Calculations on an F atom (in F5W; bonded to W, and to Hf of the surface; F-W 2.11 Å, F-surface Hf 2.09 Å) of the adsorbed product of the step O-H* + WF6 → O-WF5* + HF on hydroxyl-covered monoclinic HfO₂(1̄11) with OH densities of 2.3 nm⁻² (terminal) and 2.3 nm⁻² (bridging) (surface coverage 0.76 nm⁻²) with r2SCAN ΔSCF on r2SCAN+rVV10 geometries (remark: not checked against measurements; the product may have lower forms) yield a core-level F 1s binding-energy shift (relative to F bonded to W in gaseous WF6) of -3.10 eV, an initial-state part of the F 1s shift (relative to F bonded to W in gaseous WF6) of -1.83 eV and a final-state (screening) part of the F 1s shift (relative to F bonded to W in gaseous WF6) of -1.27 eV.

With LDA, we obtain for orthorhombic Pca2_1 ZrO₂ with La and Gd on 3.12% and 3.12% of the cation sites and compensating V_O on 1.56% of the O sites (zero stress, one Zr₃₀LaGdO₆₃ SQS supercell, coherent switching path through the t-phase) (remark: the same calculation in r2SCAN+rVV10 missed its lab check; real films switch at far lower fields) an intrinsic coercive field from the path's steepest slope (forward) of 9.3 MV/cm and an intrinsic coercive field from the path's steepest slope (backward) of 7.4 MV/cm.

With RPA@PBEsol//r2SCAN+rVV10, we obtain for acetic acid on clean Ru(0001) (molecular adsorbate, areal density 0.99 nm⁻²) (remark: this method missed its lab check) an adsorption energy (negative if bound) of -0.74 eV.

Calculations on ZrO₂:Ba (Pca2₁, 3.12% cation-site substitution, 1.56% of O sites vacant for charge balance) (biaxially strained (+1%) (111) film, single Zr₃₁BaO₆₃ SQS, coherent polarization reversal, O-crossing path through Pbcm (cation planes traversed)) with PBEsol (remark: the same calculation in r2SCAN+rVV10 missed its lab check; real films switch at far lower fields) yield an intrinsic coercive field from the path's steepest slope (forward) of 16.3 MV/cm and an intrinsic coercive field from the path's steepest slope (backward) of 14.8 MV/cm.

With ωB97M-V//ωB97X-D3(BJ), we obtain for gas-phase negative ion formation via e⁻ + C₂H₅Cl → C₂H₅ + Cl⁻ (parent molecule: chloroethane) (remark: not checked against measurements) a thermochemical threshold energy at 0 K of 0.02 eV.

Calculations on the point defect Fᵢ in zinc blende ZnSe with DD-RSH-CAM yield a distance from the F atom to its nearest neighbour, Se (charge +1) of 1.94 Å and a distance from the F atom to its nearest neighbour, Zn (charge -1) of 2.19 Å.

Calculations on Mn at the Σ3 STGB (boundary plane (111), tilt axis [11̄0]) in bcc Mo (Mo-site substitution, solute areal density 1.45 nm⁻²) with PBEsol + Landauer transport (remark: the same calculation in r2SCAN missed its lab check on pure metals' clean boundaries; what a magnetic solute adds depends strongly on the functional; the functionals differ on the solute's moment; may not be converged; its magnetic state is unsure) yield a specific resistance added to the clean boundary's of -0.002 fΩ m², a specific resistance of 0.770 fΩ m², a mean electron reflection probability of 49.1 % and a Landauer conductance per area of 0.6374 ×10¹⁵ S/m².

Calculations on an O vacancy holding two H in amorphous In-Zn oxide (In:Zn = 1:5) with DD-PBE0 (remark: a learned potential made the glass; not checked against measurements; a larger cell would probably lower r2SCAN's barrier at most sites) yield a standard deviation over sites of the lowest single-hop barrier (charge 0, from two H on metals to one H on metal and a hydroxyl) of 0.36 eV.

Calculations on CH₃C(O)₂CHC(CH₃)O/Cu(111) with rev-vdW-DF2 (remark: this method missed its lab check) yield a formation energy (against CH4(g), H2O(g) and H2(g)) of 5.99 eV.

Calculations on the asymmetric 61.9° grain boundary (1 -5 5)/(-7 -1 1) (Σ17) in L12 Al3Sc with PBEsol + Landauer transport (remark: the same calculation in r2SCAN missed its lab check on pure metals' clean boundaries; may depend on the cell's size; a form of nearly equal energy has another resistance) yield a specific resistance of 1.75 fΩ m², a mean electron reflection probability (incident from the (1 -5 5) grain) of 49.8 %, a mean electron reflection probability (incident from the (-7 -1 1) grain) of 50.5 % and a Landauer conductance per area of 0.2859 ×10¹⁵ S/m².

With r2SCAN+rVV10, we obtain for zinc-blende-type AlN alloyed with Cr at a cation fraction of 25% (no applied stress, one SQS realization with cell contents Al₃₆Cr₁₂N₄₈) (remark: an electronic state is unsure) a volume per cation site of 21.24 Å³ and a net spin moment of the cell (from a start with parallel spins) of 36 μB.

With CCSD(T)//ωB97X-D3(BJ), we obtain for the polar dissociation of an isolated NbO(NH₂)₂ molecule to Nb(NH₂)₂⁺ and O⁻ by electron impact (remark: not checked against measurements; some of this molecule's thresholds have a large triples correction) a thermochemical threshold energy at 0 K of 12.96 eV.

With transition-state theory on ωB97M-V//r2SCAN+rVV10, we obtain for the reaction N-H* + HfBr4 → N-HfBr3* + HBr (first ligand exchange) on β-Si3N4(0001) with 6.0 NH2 and 6.0 NH per nm² (1.50 nm² cell) (remark: r2SCAN+rVV10 missed its lab check on barriers; a lower path may exist; the products lie above the transition state) a log10 of the rate of crossing the barrier in s⁻¹ (from the gas at 1 Torr, per free site, 200 °C) of 3.9, a log10 of the rate of crossing the barrier in s⁻¹ (from the gas at 1 Torr, per free site, 300 °C) of 3.1 and a log10 of the rate of crossing the barrier in s⁻¹ (from the gas at 1 Torr, per free site, 400 °C) of 2.5.

Calculations on the reaction F(g) → F(surface) on initially bare NiAl(110), after adsorbing 17.3 F per nm² (0.92 nm² cell) with r2SCAN+rVV10 (remark: this method missed its lab check; a rebuilt layer, which a real surface needn't reach) yield a mean reaction energy (from zero up to this coverage) of -5.32 eV.

Calculations on Mg₂Hg [Pnma] (r²SCAN geometry, b < a < c setting) with r²SCAN yield a ballistic conductance per area (across the (001) plane) of 0.593 ×10¹⁵ S/m², a ballistic conductance per area (across the (100) plane) of 0.583 ×10¹⁵ S/m², a ballistic conductance per area (across the (010) plane) of 0.556 ×10¹⁵ S/m², a ballistic conductance per area (across the (110) plane) of 0.606 ×10¹⁵ S/m², a ballistic conductance per area (across the (101) plane) of 0.580 ×10¹⁵ S/m² and a ballistic conductance per area (across the (011) plane) of 0.584 ×10¹⁵ S/m².

With ωB97M-V//ωB97X-D3(BJ), we obtain for the gas-phase dissociation PCl2(OiPr)⁺ → PCl(OiPr) + Cl⁺ (remark: not checked against measurements) a dissociation energy at 0 K of 7.51 eV.

Calculations on the gas-phase reaction W(PF3)3 → W(PF3)2 + PF3 with PBE0-D3(BJ) yield a W-P distance to the leaving ligand in the reactant of 2.197 Å, a total Wiberg-Mayer bond order to the leaving ligand of 1.31, a relaxed force constant of the bond that breaks of 336 N/m, a Bader charge on the leaving ligand in the reactant of -0.21 e and an electronic dissociation energy to unrelaxed fragments of 308 kJ/mol.

Calculations on the aqueous cleavage of the Zn-O bond of Zn(OH)(H2O)2-OGa(OH)2(H2O) (a cluster model of an oxide of In, Ga, Zn or Sn, such as IGZO or ITO) by water (hydrolysis in pure H₂O, 3 explicit waters in addition to the reactants) with r2SCAN-D4/SMD//B3LYP-D4 (remark: this method missed its lab check; the change with temperature is unreliable; the metal has fewer neighbors than in many solids, so may react far more easily than its film; the metal may hold too few waters; ωB97M-V's barriers on metals are below measured ones; forms with a further bridge, which can be much lower, were left out) yield a log10 of the Eyring rate per bond in s⁻¹ (80 °C, in pure water) of 8.0 and a log10 of the Eyring rate per bond in s⁻¹ (160 °C, in pure water) of 7.8.

With detailed balance with unit sticking on optB88-vdW//rev-vdW-DF2, we obtain for AlH2(CH3O) adsorbed on Al-terminated Al3Ta(110) (remark: the same calculation in rev-vdW-DF2 missed its lab check on binding energies) a log10 of the desorption rate constant in s⁻¹ (200 °C) of -7.8, a log10 of the desorption rate constant in s⁻¹ (300 °C) of -3.4 and a log10 of the desorption rate constant in s⁻¹ (400 °C) of -0.3.

Calculations on interstitial Mo in Si2ON2 [Cmc21] with DD-RSH-CAM (remark: a lower state may be missing; less sure for a partly filled d or f shell; the carriers may be the host's own; a charge may not be stable; the host's gap may be too wide; this method missed its lab check) yield a transition level above valence band (-3/-4) of 7.71 eV and a transition level below conduction band (-3/-4) of 0.40 eV.

With r²SCAN, we obtain for an O atom (bonded to 1 In, 1 Ga and 1 Zn at 1.84 to 2.08 Å) in low-density a-InGaZnO₄ model with ρ = 4.75 g·cm⁻³ (quenched, defect-free, sample ID 7) (remark: such values missed their lab check; a learned potential made the glass) a quadrupole coupling C_Q of ¹⁷O of 5.55 MHz and a field-gradient asymmetry η of 0.73.

Calculations on the aqueous half-reaction [MoO3F(H2O)]⁻ + H⁺ + e⁻ ⇌ [MoOF(OH)3]⁻ with LC-ωPBE-D3(BJ)/SMD//B3LYP-D4 with no outer waters (remark: the same calculation in ωB97M-V/SMD missed its lab check; the method's mean absolute error on like measurements is 0.44 V) yield a standard reduction potential vs SHE of 0.36 V.

Calculations on Co/Si-terminated CoSi(100) with adsorbed SiHI with optB88-vdW//rev-vdW-DF2 (remark: the same calculation in rev-vdW-DF2 missed its lab check; a bond is so stretched that an adsorbate may be little more than its pieces) yield a formation energy (against SiH4(g), HI(g) and H2(g)) of -2.08 eV.

Calculations on the point defect Cu_Hf in HfZrO₄ (HZO) [P2₁] (ordered alloy, elemental reference states for all atomic chemical potentials) with r2SCAN with HSE06 band edges (remark: not checked against measurements) yield a formation energy with Fermi level in mid gap of 9.36 eV and a most stable charge with Fermi level in mid gap of -2 e.